First-principles data

Task: estimate the DFT (r2SCAN) result for MgZn2C3N6 [C2/m].
Answer: average ε<sub>∞</sub> 4.030 and orientationally averaged refractive index in the long-wavelength limit 2.007

Task: estimate the MACE-MPA-0 (machine-learned potential) result for SnPb<sub>2</sub>MgS<sub>4</sub> [C2/m] (at 3 GPa) (remark: without LO-TO splitting).
Answer: maximum zone-center phonon frequency (no LO-TO splitting) 256 cm-1